crystal & symmetry & system & functional & result \\
\hline
Nb2Se3Te & P-6m2 & - & rVV10 & lowest zone-center optical phonon frequency (negative if imaginary) 11.17 1/cm \\
Al₂MnSi & P6₃/mmc & - & r2SCAN & lowest zone-center optical phonon frequency (negative if imaginary) 162.0 1/cm \\
O₄Pb₂V & I4/mmm & - & r2SCAN & lowest zone-center optical phonon frequency (negative if imaginary) -70.83 1/cm \\
Ba₂Li₂S₅Zr & C2/m & biaxially strained by -0.5% in the (001) plane & PBEsol & lowest zone-center optical phonon frequency (negative if imaginary) 52.28 1/cm \\
Lu2S3 & Fddd & on the lattice of Y2S3 & r2SCAN & lowest zone-center optical phonon frequency (negative if imaginary) 42.83 1/cm \\
Mo₂NbPt & P4₂/mmc & - & MACE-MPA-0 (machine-learned potential) & lowest zone-center optical phonon frequency (negative if imaginary) -35.74 1/cm \\
AlF₅K₂ & P4/mmm & - & r2SCAN+D3(BJ)-ATM & lowest zone-center optical phonon frequency (negative if imaginary) 100.8 1/cm; mean electronic dielectric constant ε_∞ 1.819; long-wavelength index of refraction (isotropic average) 1.349; extraordinary minus ordinary refractive index 0.023 \\
NaCuC2 & P4/mmm & -0.5% uniaxial strain along [100] & r2SCAN+D4 & lowest zone-center optical phonon frequency (negative if imaginary) 100.4 1/cm \\
ordered BCl₁.₅I₁.₅ & P6̄ & at a pressure of 0.5 GPa & r2SCAN+D3(BJ) & lowest zone-center optical phonon frequency (negative if imaginary) 35.54 1/cm \\
Ba2HgO2Br2 & C2/m & - & r2SCAN+D4 & lowest zone-center optical phonon frequency (negative if imaginary) 64.72 1/cm; mean electronic dielectric constant ε_∞ 3.651; long-wavelength index of refraction (isotropic average) 1.911 \\
ordered W₀.₅Mo₀.₅O₃ & R3m & - & N12 & lowest zone-center optical phonon frequency (negative if imaginary) 36.96 1/cm; mean electronic dielectric constant ε_∞ 5.533; long-wavelength index of refraction (isotropic average) 2.352 \\
BMn₂ & I4/mcm & biaxially strained by +2% in the (100) plane & HSE06 & lowest zone-center optical phonon frequency (negative if imaginary) -139.8 1/cm \\
InNbO₄ & P2₁/c & - & r2SCAN & lowest zone-center optical phonon frequency (negative if imaginary) -115.9 1/cm; mean electronic dielectric constant ε_∞ 5.262; long-wavelength index of refraction (isotropic average) 2.294 \\
PdPtSe₂ & Pmmm & - & PBEsol & lowest zone-center optical phonon frequency (negative if imaginary) 90.10 1/cm \\
BiS₂Tl & R3m & - & r2SCAN & lowest zone-center optical phonon frequency (negative if imaginary) 37.82 1/cm \\
RbInTe2 & I4/mcm & - & PBEsol & lowest zone-center optical phonon frequency (negative if imaginary) 43.71 1/cm; average lattice thermal conductivity at 300 K 1.032 W m-1 K-1; κ_L perpendicular to c at 300 K 0.680 W m-1 K-1; c-axis phonon thermal conductivity κ_ph at T = 300 K 1.736 W m-1 K-1; Tr(κ_L)/3 at 300 K with zero isotopic mass variance 1.038 W m-1 K-1 \\